First-principles data

| Formula | Symmetry | Functional | Formation energy [eV per atom] | expt. |
|---|---|---|---|---|
| Sn₂Hg₂Ba | #129 | DFT (r2SCAN) | -0.44 | - |
| CoLaSi | #109 | DFT-PBE | -0.56 | - |
| HgPb₃Br₆ | #11 | DFT (r2SCAN) | -0.93 | - |
| MnO₂H | #4 | r2SCAN+rVV10 | -1.71 | MnO2H (monoclinic, P21/c): formation enthalpy = -577 kJ/mol (298 K) |
| MgCr7Rh2 | P4/mmm | DFT (r2SCAN) | -0.08 | - |
| Bi₂O₂S | #139 | DFT (LDA) | -1.18 | - |
| Co₃Fe₂Ca | #191 | DFT-PBE | 0.05 | - |
| CrFeCu₂S₄ | #121 | DFT (r2SCAN) | -0.55 | - |